- orthorhombic Al2PAs (Pmn2_1, orthorhombic), +2.4% uniaxial strain parallel to [010]: GFN1-xTB (tight binding) V/N 21.7 Å³ per atom
- cubic intermetallic TiZr15 (Pm-3m, cubic): PBEsol V/N 21.5 Å³ per atom